| formula | symmetry | case | theory | average electron effective mass [mₑ] |
|---|---|---|---|---|
| Mg2C3 | Pnnm | +1% biaxial strain in the (001) plane | HSE06 | 0.44 |